monoclinic hafnium oxide, fluorine-barium pair (F_O–Ba_Hf), 3-fold Hf-coordinated O site, mean distance 2.08 Å, total magnetic moment 1 μB for q = 0 and 0 μB for q = -1
functional: r²SCAN
remark: one charge is never the lowest (negative U); such energies were too low in their lab check
vertical PL energy, conduction band electron captured by the defect at q = 0: 2.43 eV

4H-silicon carbide, vacancy-nitrogen pair (V_Si–N_C), at the h site of C and the k site of Si, spin moment 1 μB in charge state 0 and 2 μB in charge state -1
functional: r²SCAN
remark: may be a broken-symmetry spin state; such energies were too low in their lab check
vertical PL energy, conduction band electron captured by the defect at q = 0: 1.33 eV
vertical absorption energy for exciting an electron from the defect at charge -1 to the conduction band: 1.82 eV
vertical transition energy for radiative hole capture, initial charge state -1: 0.79 eV
vertical hole photoionization energy of the defect in charge state 0: 1.28 eV